Relaxed structures from a DFT study of interstitial O near the interface of amorphous Al2O3 on amorphous InGaZnO4

They can include metastable forms and reference structures, such as a clean host or a free molecule. Learned potentials proposed many of the starting structures, and made any amorphous part.

A periodic cell (Al52Ga20In20O158Zn20), relaxed in r2SCAN:
270
Lattice="11 0 0 0 11 0 0 0 25.6374" pbc="T T T"
O 0.327 9.89 0.232
Ga 8.283 3.666 0.347
O 7.623 9.436 0.257
In 2.566 3.901 0.509
Zn 6.933 0.21 0.591
Zn 3.562 0.531 0.67
O 5.745 7.147 0.69
O 8.993 5.262 1.026
In 9.484 9.03 1.042
Ga 5.7 5.245 1.095
In 10.973 6.096 1.127
In 3.599 7.465 1.095
O 1.418 7.681 1.108
O 5.954 3.128 1.233
O 3.853 5.344 1.291
O 3.13 2.178 1.641
O 3.428 9.789 1.564
O 0.441 0.95 1.719
O 9.028 2.596 1.684
Zn 10.939 2.861 1.677
Zn 1.553 9.594 1.811
O 0.923 4.443 2.19
O 5.987 0.191 2.345
O 9.743 7.45 2.492
O 9.005 10.403 2.603
Ga 5.976 2.017 2.654
O 6.422 5.469 2.862
Zn 8.493 5.709 2.892
Ga 10.556 0.244 3.143
O 4.347 7.7 3.094
Ga 2.978 1.992 3.445
O 0.573 9.663 3.505
In 4.368 9.853 3.463
Zn 8.912 2.757 3.638
O 1.244 6.743 3.724
O 4.734 2.558 3.926
Ga 10.849 7.912 3.917
O 7.249 1.834 4.04
Ga 1.426 4.879 3.956
O 2.982 0.306 4.122
Zn 5.102 4.56 4.09
In 7.58 10.744 4.095
O 9.295 4.525 4.194
In 6.112 7.246 4.173
O 1.774 2.998 4.344
O 10.208 1.428 4.459
O 3.31 5.144 4.543
Zn 3.038 7.09 4.481
O 6.102 9.359 4.551
O 7.964 6.885 4.979
Zn 1.749 10.092 5.062
O 3.188 8.833 5.253
Zn 0.265 2.667 5.539
Ga 5.821 2.228 5.649
O 6.289 4.057 5.576
O 10.571 8.139 5.68
O 0.901 4.928 5.831
O 8.544 10.277 5.936
In 8.319 4.934 5.985
O 5.156 6.712 6.014
In 2.778 4.062 6.366
O 4.092 2.342 6.575
In 8.596 8.218 6.575
Zn 0.225 6.517 6.67
O 0.958 10.677 6.742
O 9.888 3.406 6.798
In 4.56 8.487 6.848
O 9.04 2.205 6.971
Zn 2.739 0.915 7.075
O 1.433 2.493 7.169
In 6.507 0.059 7.277
In 9.893 0.21 7.287
O 4.298 10.532 7.329
Zn 5.652 5.38 7.399
O 9.35 6.354 7.38
O 1.666 7.5 7.586
O 6.746 8.852 7.634
Ga 0.955 9.151 7.841
O 7.381 4.502 7.876
O 3.969 4.537 8.032
O 10.164 9.077 8.42
Ga 4.307 2.733 8.543
O 8.233 0.3 8.617
O 5.945 1.877 8.686
In 7.882 2.635 8.722
In 0.21 3.203 8.743
O 4.184 8.342 8.939
Zn 8.477 5.634 9.029
O 3.239 1.205 9.08
O 10.767 1.115 9.231
Ga 3.872 10.242 9.192
O 5.893 6.19 9.302
O 1.973 9.783 9.301
Zn 2.327 7.459 9.414
O 9.413 3.888 9.645
In 6.262 8.27 9.657
Zn 1.513 0.568 9.897
O 1.627 3.989 9.994
Ga 9.985 8.045 10.024
O 5.515 10.375 10.126
O 8.279 7.237 10.164
Ga 4.664 5.295 10.322
O 0.432 6.991 10.349
O 4.451 3.43 10.385
In 9.262 0.281 10.538
Zn 5.901 1.336 10.582
O 7.834 1.833 10.766
O 3.16 6.403 10.758
Ga 2.78 3.043 11.175
O 9.773 9.426 11.289
O 1.998 1.427 11.531
In 1.168 5.426 11.61
In 9.127 3.145 11.722
O 3.379 9.298 11.826
Zn 7.417 6.442 11.935
O 5.359 5.881 12.023
Ga 4.191 7.482 11.996
O 5.912 8.383 12.018
Zn 5.022 10.309 12.235
O 5.096 1.25 12.31
O 10.954 3.723 12.275
O 10.04 1.067 12.468
O 8.067 4.736 12.458
O 2.745 4.219 12.564
Ga 0.859 1.246 12.932
Ga 9.793 8.935 13.083
O 8.297 7.799 13.245
Ga 2.27 9.109 13.286
Zn 4.298 4.862 13.427
O 0.526 8.288 13.427
O 3.208 7.321 13.52
Ga 5.911 2.046 13.697
O 0.552 5.647 13.653
O 7.779 2.239 13.757
Ga 6.675 8.47 13.811
O 1.489 10.763 13.829
O 5.845 3.853 14.042
Al 0.051 4.02 14.08
Al 7.702 4.13 14.078
O 6.257 10.228 14.055
O 0.807 2.409 14.316
O 9.507 10.016 14.546
Al 0.628 7.01 14.67
In 9.275 1.128 14.771
O 9.402 3.841 14.841
O 7.431 5.62 15.073
O 3.061 9.244 15.085
O 5.699 7.628 15.241
Al 3.61 7.52 15.323
O 5.327 1.475 15.4
O 4.095 5.702 15.351
O 10.18 7.285 15.621
Al 1.891 10.463 15.575
Al 6.175 10.944 15.666
O 3.042 3.389 15.788
Al 5.791 5.72 15.844
O 1.948 6.786 15.772
O 0.659 4.258 16.005
Al 9.796 9.035 16.028
Al 1.369 2.507 16.052
Al 2.437 5.048 16.067
Al 8.621 6.531 16.064
O 7.824 0.325 16.218
O 2.216 0.993 16.287
O 8.152 8.299 16.329
Al 4.576 2.78 16.408
O 0.44 9.702 16.354
O 10.489 1.887 16.478
Al 9.781 3.59 16.664
O 5.71 4.132 16.799
O 5.51 9.773 16.797
Al 6.489 8.243 16.94
O 8.047 2.833 17.234
O 8.919 5.171 17.197
O 3.944 7.678 17.291
O 6.645 6.416 17.381
Al 7.258 4.352 17.626
O 2.717 10.184 17.721
Al 7.883 1.171 17.772
O 2.503 5.202 17.842
Al 4.17 9.325 17.85
O 4.267 1.953 17.926
O 1.516 2.588 18.037
Al 2.615 1.058 18.133
Al 0.973 9.599 18.064
Al 2.712 6.875 18.318
O 10.308 3.53 18.486
O 1.361 7.961 18.546
O 6.469 0.553 18.641
Al 10.867 1.802 18.64
O 10.179 9.111 18.561
Al 1.15 4.305 18.655
O 6.741 8.521 18.716
O 0.847 0.218 18.825
O 9.302 0.835 18.764
O 0.119 5.757 18.896
Al 9.451 5.061 19.211
Al 7.201 6.807 19.157
O 7.466 4.755 19.337
O 8.94 6.85 19.334
Al 10.694 7.455 19.273
Al 5.101 1.533 19.466
O 4.546 9.353 19.634
Al 9.474 10.319 19.657
Al 6.374 9.987 19.791
O 3.316 0.907 19.891
O 3.448 6.739 19.932
O 1.886 4.236 20.345
O 0.444 1.927 20.441
O 5.945 6.397 20.355
O 5.984 2.812 20.452
O 7.986 10.187 20.512
Al 0.976 0.205 20.709
Al 4.837 7.77 20.733
Al 6.157 4.631 20.795
O 2.071 9.757 20.848
O 5.555 0.365 20.873
O 9.774 4.706 20.935
Al 3.752 10.489 20.936
O 0.112 7.48 21.003
Al 2.956 5.473 21.057
O 10.443 10.378 21.086
Al 1.309 2.99 21.481
O 6.195 8.784 21.458
O 4.383 4.578 21.649
Al 6.598 1.659 21.814
Al 0.061 5.777 21.804
Al 1.675 8.167 21.769
O 3.62 8.213 22.016
Al 7.596 9.605 22.133
O 8.274 2.324 22.231
O 1.825 6.269 22.154
O 7.198 4.844 22.308
Al 8.885 4.181 22.387
O 1.013 0.479 22.524
O 2.709 2.459 22.504
O 0.433 3.957 22.636
O 3.872 10.913 22.756
Al 4.157 3.373 22.937
Al 10.624 10.233 22.869
O 6.988 0.088 23.001
O 9.064 9.056 22.986
O 5.625 2.399 23.131
O 9.795 5.919 23.086
Al 2.484 0.854 23.301
O 0.791 8.859 23.269
O 5.043 6.409 23.635
Al 4.174 7.884 23.639
Al 6.593 5.72 23.736
Al 5.356 10.796 23.73
Al 8.731 1.709 23.849
Al 9.287 7.44 23.757
O 10.016 0.508 24.183
O 9.314 3.513 24.197
O 7.601 7.123 24.218
Al 0.096 3.916 24.332
O 5.4 9.095 24.259
O 4.073 3.437 24.711
O 2.864 8.036 24.769
O 2.164 0.546 24.96
Al 5.733 2.625 25.036
Al 1.082 8.372 24.997
O 6.669 4.54 25.109
O 5.213 0.782 25.217
O 7.529 1.908 25.161
O 1.026 5.122 25.194
O 10.303 7.639 25.202
Al 6.588 8.187 25.228
O 0.564 2.568 25.367
Al 0.462 0.731 25.508

A periodic cell (Al104Ga40In40O317Zn40, charge +2), relaxed in HSE06:
541
Lattice="11 11 0 -11 11 0 0 0 25.6374" pbc="T T T"
O 7.602 9.44 0.248
O -3.403 9.456 0.235
O 0.269 9.895 0.248
Ga -2.707 3.726 0.313
Ga -2.689 14.743 0.304
O 0.282 20.893 0.265
In 2.604 3.931 0.468
Zn -4.098 11.231 0.518
In 2.609 14.935 0.507
O 5.719 7.17 0.64
Zn 6.916 11.207 0.618
Zn -7.402 11.501 0.614
Zn 3.553 11.506 0.646
O -5.284 7.197 0.664
In -7.413 7.495 1.042
In 3.595 7.488 1.045
Ga -5.286 5.311 1.091
O -1.978 5.272 1.108
In -0.02 6.102 1.144
O 1.403 7.68 1.095
In -1.577 9.043 1.071
Ga -5.295 16.293 1.073
O -1.987 16.303 1.095
O 1.403 18.69 1.132
In -1.568 20.039 1.087
O -5.116 14.215 1.161
O 5.88 14.202 1.18
In -0.02 17.116 1.152
O 3.851 5.374 1.28
O 3.861 16.387 1.31
O -7.618 9.711 1.446
O -1.953 2.625 1.614
Zn -0.052 2.851 1.601
O 3.374 9.765 1.558
O -7.856 13.2 1.584
O 3.12 13.175 1.625
O -1.924 13.647 1.606
Zn -0.014 13.874 1.615
O 0.43 11.952 1.742
O 0.423 0.942 1.757
Zn -9.483 9.639 1.849
Zn 1.5 9.598 1.802
O -5.297 11.272 2.101
O 0.943 4.384 2.182
O 0.948 15.446 2.188
O 5.836 11.236 2.304
O -1.29 7.483 2.527
O 8.866 10.517 2.535
Ga -5.221 13.037 2.498
O -2.088 10.48 2.587
Ga 5.817 13.055 2.551
O -1.291 18.508 2.584
O -4.582 5.565 2.883
O -4.591 16.524 2.87
Zn -2.509 5.751 2.96
Zn -2.507 16.752 2.953
O -6.65 7.732 3.104
O 4.353 7.657 3.056
Ga -0.516 11.25 3.126
Ga 10.431 11.252 3.128
In -6.545 9.888 3.248
In 4.33 9.819 3.427
Ga -8.111 12.947 3.356
Ga 2.916 12.953 3.418
Zn -2.173 2.788 3.514
O 0.5 9.665 3.496
Zn -2.153 13.755 3.509
O 0.478 20.697 3.539
O 1.159 6.646 3.647
O -8.079 11.201 3.808
O -3.853 12.872 3.768
O 7.15 12.961 3.84
O 1.112 17.684 3.754
Ga 1.4 4.804 3.926
Ga -0.154 7.9 3.926
O -6.352 13.55 3.912
O 4.65 13.631 3.891
Zn -5.949 15.591 3.986
Zn 5.059 15.649 4.022
Ga 1.422 15.828 3.953
Ga -0.175 18.972 4.004
In 7.439 10.823 4.144
O 2.977 11.281 4.122
Zn 2.918 18.142 4.24
O -1.664 4.454 4.277
Zn 2.967 7.032 4.261
In -4.887 7.344 4.295
In 6.078 7.28 4.278
O -4.841 9.421 4.314
In -3.349 10.812 4.289
O 1.726 13.944 4.347
O -1.713 15.441 4.257
O 1.746 2.877 4.425
O 6.061 9.342 4.426
O -0.895 1.42 4.52
O 3.253 5.075 4.526
O -0.877 12.382 4.532
O 3.258 16.169 4.572
O -3.019 6.87 5.04
Zn 1.704 10.081 5.027
Zn -9.225 10.281 5.03
O -3.047 17.848 5.028
O 3.059 8.738 5.139
O -8.037 8.787 5.288
Ga -5.015 13.256 5.383
O 8.788 9.947 5.523
Ga 5.821 13.314 5.49
O -4.748 15.067 5.489
O 6.255 15.128 5.54
Zn 0.16 13.845 5.621
Zn 0.024 2.932 5.652
O -0.223 8 5.719
O -2.084 10.011 5.733
O 0.868 4.798 5.805
O 0.869 15.767 5.832
O -0.248 19.045 5.846
In -2.741 15.933 5.95
In -2.705 4.956 5.969
O 6.81 11.867 6.044
O -5.841 6.731 6.085
O 5.113 6.709 6.101
O -4.002 11.919 6.085
In 2.742 3.778 6.214
O -7.074 11.394 6.346
In 2.842 14.908 6.301
In 9.646 11.488 6.535
O -10.296 10.632 6.643
O -6.643 12.723 6.565
O 4.229 13.223 6.555
In -2.303 19.146 6.647
Zn 0.41 6.435 6.71
In -2.138 8.118 6.666
O 0.968 10.65 6.742
In -1.058 11.469 6.733
Zn 0.267 17.315 6.715
In -7.188 7.974 6.935
In 3.993 8.217 6.926
O -1.294 2.542 7.085
Zn 2.819 11.839 7.076
O -1.185 13.55 7.104
O -6.394 10.454 7.169
O 1.558 13.445 7.16
O 1.429 2.521 7.266
O 4.264 10.315 7.291
O -1.593 17.172 7.349
O -1.477 6.151 7.363
Zn -5.358 16.261 7.371
Zn 5.693 16.278 7.351
Ga 0.697 19.967 7.516
O 1.863 7.563 7.604
O 1.765 18.414 7.604
In 6.469 10.765 7.741
O -6.877 15.045 7.659
O -3.528 4.411 7.826
O -3.805 8.709 7.804
O 7.035 8.729 7.788
In -4.23 10.746 7.764
O -3.557 15.359 7.794
Ga 0.928 9.172 7.878
Zn -9.293 11.726 7.971
O 4.019 15.42 7.954
O -2.34 11.387 8.445
O 8.558 11.354 8.358
O -0.882 19.784 8.44
O -0.771 8.816 8.473
In -2.861 13.523 8.548
In 8.09 13.524 8.54
Ga 4.439 13.646 8.524
Ga -6.544 13.498 8.609
O -4.848 12.785 8.716
O 6.105 12.834 8.667
In 0.304 14 8.774
In 0.252 3.05 8.925
O -6.729 8.362 8.884
Zn -2.38 5.491 9.015
O 4.251 8.257 9.036
O -8.981 9.732 8.991
Ga -6.992 10.208 9.046
Zn -2.449 16.468 9.011
O -7.625 12.009 9.123
O 3.393 12.093 9.079
O 5.854 6.012 9.246
O -5.105 6.098 9.239
Ga 3.946 10.147 9.17
O 2.033 9.688 9.334
O 0.319 0.983 9.518
O 0.081 12.063 9.498
Zn 2.285 7.533 9.589
In -4.652 8.093 9.59
In 6.314 8.06 9.63
O -1.505 14.804 9.646
Zn 2.179 18.641 9.571
O -1.535 3.78 9.688
O -5.202 10.293 9.753
O 5.735 10.324 9.82
O 1.667 3.987 10.05
O 1.655 14.94 10.006
Ga -0.988 7.917 10.089
Zn 1.77 11.461 10.1
Ga -1.045 18.906 10.062
O -2.658 7.044 10.213
O -2.707 18.033 10.204
In 9.564 11.194 10.316
O -6.55 14.418 10.319
O 4.494 14.405 10.341
Ga 4.684 16.25 10.293
O 0.498 6.929 10.434
O 0.47 17.957 10.426
Ga 4.727 5.257 10.456
In -1.47 11.206 10.494
Zn -9.066 10.99 10.574
Zn -4.818 12.142 10.602
Zn 6.139 12.196 10.56
O 8.052 12.633 10.619
O -2.95 12.661 10.685
O 3.255 17.473 10.68
O 3.238 6.397 10.803
Ga 2.827 3.058 11.199
Ga 2.845 14.048 11.167
O -1.228 20.355 11.24
O -1.233 9.336 11.297
In 1.139 16.335 11.6
In 1.184 5.363 11.675
O -7.927 9.678 11.723
O 2.205 12.425 11.682
O -8.818 12.464 11.741
In -1.828 14.039 11.724
In -1.846 2.951 11.778
O 3.38 9.347 11.865
O -5.549 5.842 12.002
Zn -3.437 6.314 11.977
Ga -6.734 7.324 12.003
Ga 4.218 7.51 12.015
O -5.295 8.514 12.01
O 5.888 8.455 12.008
Zn -3.476 17.359 12.012
O 5.45 5.914 12.072
O -5.764 12.195 12.236
O -0.046 3.677 12.33
O 5.285 12.184 12.255
O -0.026 14.671 12.295
O -0.864 0.99 12.393
Zn -6.177 10.336 12.436
Zn 4.989 10.307 12.417
O -2.876 4.594 12.466
O -0.865 12.008 12.541
O 2.835 15.308 12.482
O -2.89 15.624 12.452
O 2.828 4.259 12.561
Ga 0.871 1.301 12.99
Ga 0.94 12.252 12.989
Ga -1.223 8.914 13.107
Ga -1.222 19.971 13.058
O -2.788 7.826 13.178
O -2.71 18.814 13.223
Ga 2.267 9.102 13.338
Ga -8.796 9.17 13.307
O 0.518 8.275 13.448
O 3.231 18.498 13.445
O 0.498 19.296 13.419
Zn 4.346 4.878 13.489
O 3.236 7.344 13.533
Zn 4.379 15.758 13.454
O 0.54 16.634 13.621
O 0.538 5.633 13.678
Ga -5.046 13.006 13.687
Ga 6.013 12.96 13.706
O -3.183 13.188 13.749
Ga -4.391 8.489 13.777
Ga 6.674 8.46 13.812
O 7.878 13.169 13.761
O -9.579 10.789 13.914
O 1.512 10.75 13.89
O -5.12 14.808 14.01
O 5.912 14.762 14.018
Al 0.019 4.021 14.13
Al -3.263 4.093 14.107
O -4.825 10.233 14.08
O 6.248 10.212 14.111
Al 0.06 15.01 14.099
Al -3.27 15.082 14.085
O 0.907 13.457 14.323
O 0.759 2.419 14.391
O 9.487 10.008 14.546
O -1.52 9.972 14.569
Al 0.6 17.996 14.638
Al 0.615 6.998 14.692
In -1.702 12.082 14.775
O -1.585 14.825 14.846
O -1.612 3.849 14.901
In 9.315 12.091 14.867
O -3.58 5.625 15.048
O 3.084 9.236 15.109
O -7.946 9.28 15.082
O -3.561 16.604 15.052
O 5.718 7.623 15.246
O -5.307 7.652 15.232
Al 3.62 7.516 15.345
Al -7.389 7.556 15.299
O 4.115 16.729 15.268
O 4.114 5.704 15.367
O -5.691 12.477 15.378
O 5.352 12.463 15.4
O -0.846 7.267 15.619
Al -9.117 10.471 15.646
Al 1.927 10.453 15.641
O -0.833 18.263 15.604
Al 6.184 10.935 15.722
Al -4.846 10.956 15.695
O 1.963 17.788 15.685
O 3.037 3.405 15.8
Al -5.208 5.756 15.848
O 1.954 6.78 15.766
O 3.075 14.415 15.785
Al -5.188 16.727 15.858
O 0.65 4.273 16.048
O 0.676 15.273 15.999
Al 2.442 16.064 16.045
Al -1.204 20.008 16.009
Al 1.361 2.531 16.102
Al 2.432 5.054 16.093
Al -2.412 6.527 16.087
Al -1.2 9.012 16.058
Al 1.394 13.525 16.061
Al -2.393 17.516 16.077
O -3.192 11.329 16.211
O 8.16 8.291 16.336
O 7.831 11.319 16.259
O -8.795 12.019 16.315
O 2.243 12.012 16.296
O -2.848 8.297 16.353
O 0.443 9.689 16.364
O -0.501 12.883 16.438
Al -6.427 13.786 16.406
Al 4.593 13.781 16.408
O 0.41 20.7 16.38
O -0.529 1.891 16.53
Al -1.237 3.593 16.71
Al -1.221 14.571 16.664
O -5.506 9.776 16.809
O 5.51 9.757 16.82
O -5.272 15.127 16.785
O 5.71 15.155 16.774
Al 6.5 8.24 16.955
Al -4.512 8.261 16.95
O -2.111 5.168 17.213
O -2.943 13.823 17.234
O -2.08 16.154 17.192
O -7.077 7.68 17.266
O 3.94 7.67 17.299
O 8.027 13.83 17.265
O -4.358 6.434 17.367
O -4.33 17.415 17.369
Al -3.759 4.351 17.639
Al -3.731 15.337 17.629
O -8.312 10.179 17.689
O 2.709 10.178 17.689
Al -6.855 9.324 17.845
Al -3.113 12.166 17.769
Al 7.88 12.172 17.812
O 2.493 16.227 17.815
O 2.491 5.215 17.86
Al 4.161 9.316 17.859
O -6.733 12.957 17.918
O 4.281 12.964 17.927
O 1.522 13.598 18.031
O 1.506 2.606 18.059
Al 0.966 9.6 18.077
Al -8.395 12.071 18.146
Al 2.625 12.069 18.135
Al 0.947 20.601 18.092
Al 2.707 6.882 18.335
Al 2.709 17.884 18.322
O -0.708 3.54 18.513
O -0.684 14.529 18.476
O 1.355 18.959 18.542
O 1.356 7.965 18.558
O -0.826 9.113 18.553
O 6.459 11.546 18.65
O -4.531 11.557 18.63
Al 1.153 15.317 18.643
O -0.817 20.114 18.604
Al -0.141 1.81 18.663
Al 1.129 4.322 18.665
O -4.287 8.518 18.723
O 6.734 8.508 18.726
O -1.685 11.835 18.745
Al -0.12 12.807 18.65
O -10.153 11.229 18.837
O 0.857 11.224 18.824
O 9.299 11.839 18.792
O 0.096 5.769 18.89
O 0.12 16.758 18.9
Al -1.566 5.078 19.227
Al -3.813 6.811 19.166
Al -1.544 16.064 19.209
Al -3.795 17.799 19.162
O -3.561 4.776 19.341
O -2.075 6.861 19.335
Al -0.318 7.46 19.28
O -3.536 15.763 19.331
O -2.057 17.845 19.32
Al -0.31 18.454 19.284
Al -5.897 12.535 19.456
Al 5.101 12.529 19.474
O -6.477 9.363 19.622
O 4.536 9.356 19.634
Al -1.527 10.324 19.647
Al 9.465 10.321 19.677
Al -4.641 9.994 19.79
Al 6.362 9.979 19.804
O 3.446 6.75 19.939
O -7.679 11.908 19.871
O 3.327 11.899 19.874
O 3.456 17.741 19.92
O 5.942 6.401 20.349
O 1.894 15.245 20.331
O 1.859 4.261 20.355
O -5.06 6.41 20.37
O 0.454 12.935 20.437
O -5.013 13.822 20.43
O 0.439 1.936 20.452
O -3.019 10.188 20.486
O 7.974 10.185 20.513
O 5.98 13.818 20.455
Al -6.171 7.785 20.728
Al 4.834 7.773 20.737
Al -10.049 11.214 20.727
Al 0.966 11.213 20.713
O -8.954 9.769 20.848
O 2.056 9.77 20.848
Al -4.852 15.638 20.788
Al 6.143 15.641 20.807
O -1.242 4.726 20.946
Al -7.271 10.493 20.92
Al 3.743 10.485 20.939
O -5.446 11.38 20.861
O 5.551 11.37 20.881
O -1.225 15.717 20.935
O 0.102 7.488 21.004
O 0.101 18.489 21.008
Al 2.939 5.491 21.058
O -0.568 10.392 21.078
Al 2.951 16.488 21.05
O -0.578 21.396 21.105
O -4.821 8.816 21.443
Al 1.293 3.009 21.485
O 6.184 8.797 21.455
Al 1.309 14.01 21.473
O 4.368 4.587 21.621
O 4.372 15.587 21.646
Al 0.049 5.792 21.813
Al 1.658 8.181 21.771
Al -4.394 12.684 21.793
Al 6.595 12.673 21.815
Al 0.055 16.791 21.804
Al 1.652 19.182 21.779
O -7.398 8.229 21.999
O 3.605 8.243 22.003
Al -3.408 9.625 22.112
Al 7.585 9.618 22.136
O 1.819 17.284 22.139
O 1.814 6.29 22.156
O 8.263 13.348 22.248
O -2.724 13.355 22.233
O -3.815 4.858 22.315
O -3.807 15.867 22.294
Al -2.127 4.203 22.398
Al -2.121 15.212 22.385
O -10.011 11.487 22.535
O 0.991 11.486 22.522
O -8.311 13.467 22.503
O 2.694 13.463 22.506
O 0.42 3.977 22.639
O 0.442 14.981 22.63
O -7.155 10.931 22.721
O 3.855 10.931 22.75
Al -0.397 10.248 22.863
Al -6.853 14.38 22.896
Al 4.145 14.375 22.922
Al -0.401 21.247 22.883
O -1.948 9.078 22.973
O 9.05 9.075 22.99
O -4.014 11.11 22.971
O 6.986 11.107 22.998
O -1.218 5.944 23.09
O -5.371 13.441 23.088
O 5.609 13.403 23.126
O -1.211 16.943 23.083
O 0.759 8.867 23.271
Al -8.538 11.858 23.3
Al 2.46 11.855 23.299
O 0.756 19.865 23.284
O -5.958 6.446 23.628
O 5.043 6.452 23.597
Al -6.856 7.902 23.624
Al 4.157 7.916 23.624
Al -4.411 5.759 23.727
Al -5.658 10.819 23.661
Al 5.347 10.828 23.71
Al -4.411 16.76 23.707
Al -1.719 7.47 23.757
Al -2.275 12.737 23.846
Al -1.71 18.465 23.763
Al 8.705 12.718 23.861
O -1.691 3.535 24.208
O -3.412 7.168 24.195
O -5.637 9.129 24.233
O 5.379 9.127 24.243
O -1.005 11.523 24.175
O 9.99 11.517 24.191
O -1.675 14.543 24.198
O -3.406 18.158 24.19
Al 0.096 3.903 24.331
Al 0.117 14.912 24.325
O -6.92 14.492 24.66
O 4.073 14.473 24.69
O 2.817 19.005 24.74
O 2.837 8.046 24.751
Al 1.046 8.385 24.998
O -8.856 11.522 24.956
O 2.137 11.513 24.954
Al 5.717 13.631 25.02
Al -5.268 13.664 24.976
Al 1.049 19.389 25.018
O -4.292 4.622 25.126
O -5.809 11.832 25.114
O -3.487 12.953 25.145
O -4.289 15.605 25.094
O 1.011 5.095 25.223
O -0.728 7.653 25.223
Al -4.441 8.221 25.189
Al 6.573 8.21 25.192
O 5.197 11.799 25.203
O 7.5 12.943 25.163
O 1.023 16.099 25.229
O -0.724 18.65 25.236
O 0.56 2.539 25.338
O 0.567 13.546 25.337
Al 0.444 0.714 25.507
Al 0.438 11.723 25.499
